Calculated properties

Al(111) surface, no adsorbates or surface termination groups, reaction F* + SiF3* → SiF4 (ligand's removal by a reducing agent's fragment; following SiF4 → SiF3* + F*; the grafted Si is bonded to one Al of the surface), periodic surface cell, 1.10 nm² | r²SCAN+rVV10 (remark: the reference surface isn't in its lowest form) | Si-F distance at the transition state (a bond that the reaction forms) 2.03 Å | Si-Al distance at the transition state (a bond that the reaction breaks) 2.41 Å | F-Al distance at the transition state (a bond that the reaction breaks) 1.83 Å | lower bound on the transition state's imaginary frequency 199 cm-1
F-terminated Si(100)-(2×1) (one F per dimer atom), etch step F(g) → F (on the site's own Si), with the surface's Si-Si parted (the first reaction of F• near the Si-Si dimer bond of (*Si)2(*SiF)SiF; biaxially strained by -2%), supercell cross-section 1.14 nm² | r²SCAN+rVV10 (remark: the etchant has already bound at the start; the saddle may be that of another motion) | Si-F distance at the transition state (a bond that the reaction forms) 2.07 Å